Computed values

At the PBE level, Na₂H₂SbBr (Pm, No. 6) shows a mean bond length between the Br site and its 5 nearest neighbours of 3.088 Å.